First-principles data

alpha-quartz SiO2 (#154), Hf substitutional on Si complexed with a native O interstitial, defect charge -1, C1 point symmetry
functional: HSE06 at r2SCAN's lattice
bond length O-Si (at the defect): 1.787 Å